Calculated properties

| Compound | Space group | Case | Method | Remark | Work function [eV] |
|---|---|---|---|---|---|
| NiFe4Mn | Amm2 | (010)-oriented surface, 5.7 Å slab | r2SCAN | doubtful | 3.9 |